| Compound | Space group | Method | Result |
|---|---|---|---|
| Zr$_3$InN | #63 | DFT (r2SCAN) | net transport spin polarization along the majority-spin direction 0.00 %; minimum plasma energy ħω_p over all directions 1.93 eV; highest Drude plasma frequency along any direction 5.02 eV; ρ$_{0λ}$ 17.7 10⁻¹⁶ Ω m²; product of bulk resistivity and mean free path along the most favourable axis 9.3 10⁻¹⁶ Ω m²; ρ × λ (worst-case axis) 51.1 10⁻¹⁶ Ω m² |
| MgAg$_3$Al | #14 | DFT (r2SCAN) | net transport spin polarization along the majority-spin direction 0.00 %; minimum plasma energy ħω_p over all directions 5.33 eV; highest Drude plasma frequency along any direction 6.32 eV; ρ$_{0λ}$ 13.4 10⁻¹⁶ Ω m²; product of bulk resistivity and mean free path along the most favourable axis 12.2 10⁻¹⁶ Ω m²; ρ × λ (worst-case axis) 15.5 10⁻¹⁶ Ω m² |
| NaSr$_2$Au$_4$ | #166 | DFT (r2SCAN) | net transport spin polarization along the majority-spin direction 0.00 %; minimum plasma energy ħω_p over all directions 3.75 eV; highest Drude plasma frequency along any direction 4.10 eV; ρ$_{0λ}$ 19.9 10⁻¹⁶ Ω m²; product of bulk resistivity and mean free path along the most favourable axis 19.2 10⁻¹⁶ Ω m²; ρ × λ (worst-case axis) 21.6 10⁻¹⁶ Ω m² |
| LiHfS$_2$ | #160 | DFT (r2SCAN) | net transport spin polarization along the majority-spin direction 0.00 %; minimum plasma energy ħω_p over all directions 1.12 eV; highest Drude plasma frequency along any direction 5.18 eV; ρ$_{0λ}$ 17.2 10⁻¹⁶ Ω m²; product of bulk resistivity and mean free path along the most favourable axis 11.8 10⁻¹⁶ Ω m²; ρ × λ (worst-case axis) 215.4 10⁻¹⁶ Ω m² |
| ScZr$_3$N$_4$ | #221 | DFT (r2SCAN) | net transport spin polarization along the majority-spin direction 0.00 %; minimum plasma energy ħω_p over all directions 7.64 eV; highest Drude plasma frequency along any direction 7.64 eV; ρ$_{0λ}$ 8.5 10⁻¹⁶ Ω m²; product of bulk resistivity and mean free path along the most favourable axis 8.5 10⁻¹⁶ Ω m²; ρ × λ (worst-case axis) 8.5 10⁻¹⁶ Ω m² |
| Ag$_2$Au$_3$ | #83 | r2SCAN+rVV10 | net transport spin polarization along the majority-spin direction 0.00 %; root mean square Fermi velocity 12.37 10⁵ m/s; minimum plasma energy ħω_p over all directions 7.72 eV; ρ$_{0λ}$ 10.4 10⁻¹⁶ Ω m²; product of bulk resistivity and mean free path along the most favourable axis 10.2 10⁻¹⁶ Ω m²; ρ × λ (worst-case axis) 10.9 10⁻¹⁶ Ω m² |
| Li$_3$AgGe | #160 | r2SCAN+rVV10 | net transport spin polarization along the majority-spin direction 0.00 %; root mean square Fermi velocity 8.60 10⁵ m/s; minimum plasma energy ħω_p over all directions 3.90 eV; ρ$_{0λ}$ 15.6 10⁻¹⁶ Ω m²; product of bulk resistivity and mean free path along the most favourable axis 12.9 10⁻¹⁶ Ω m²; ρ × λ (worst-case axis) 27.4 10⁻¹⁶ Ω m² |
| BaSrHfNbO$_6$ | #216 | DFT (r2SCAN) | net transport spin polarization along the majority-spin direction 0.00 %; minimum plasma energy ħω_p over all directions 2.85 eV; highest Drude plasma frequency along any direction 2.85 eV; ρ$_{0λ}$ 26.6 10⁻¹⁶ Ω m²; product of bulk resistivity and mean free path along the most favourable axis 26.6 10⁻¹⁶ Ω m²; ρ × λ (worst-case axis) 26.6 10⁻¹⁶ Ω m² |
| ScZr4N4 | I4/m | DFT (r2SCAN) | net transport spin polarization along the majority-spin direction 0.00 %; minimum plasma energy ħω_p over all directions 3.64 eV; highest Drude plasma frequency along any direction 4.82 eV; ρ$_{0λ}$ 15.4 10⁻¹⁶ Ω m²; product of bulk resistivity and mean free path along the most favourable axis 12.5 10⁻¹⁶ Ω m²; ρ × λ (worst-case axis) 17.4 10⁻¹⁶ Ω m² |
| Hf$_3$Cu$_4$Si$_2$ | #189 | DFT (r2SCAN) | net transport spin polarization along the majority-spin direction 0.00 %; minimum plasma energy ħω_p over all directions 2.45 eV; highest Drude plasma frequency along any direction 2.51 eV; ρ$_{0λ}$ 27.2 10⁻¹⁶ Ω m²; product of bulk resistivity and mean free path along the most favourable axis 26.6 10⁻¹⁶ Ω m²; ρ × λ (worst-case axis) 27.6 10⁻¹⁶ Ω m² |
| ZnSc$_4$N$_3$ | #194 | DFT (r2SCAN) | net transport spin polarization along the majority-spin direction 15 %; minimum plasma energy ħω_p over all directions 1.30 eV; highest Drude plasma frequency along any direction 3.51 eV; ρ$_{0λ}$ 22.5 10⁻¹⁶ Ω m²; product of bulk resistivity and mean free path along the most favourable axis 16.5 10⁻¹⁶ Ω m²; ρ × λ (worst-case axis) 84.8 10⁻¹⁶ Ω m² |
| KNb4O6 | P4/mmm | DFT (r2SCAN) | net transport spin polarization along the majority-spin direction 0.00 %; minimum plasma energy ħω_p over all directions 3.48 eV; highest Drude plasma frequency along any direction 3.52 eV; ρ$_{0λ}$ 20.0 10⁻¹⁶ Ω m²; product of bulk resistivity and mean free path along the most favourable axis 19.6 10⁻¹⁶ Ω m²; ρ × λ (worst-case axis) 20.2 10⁻¹⁶ Ω m² |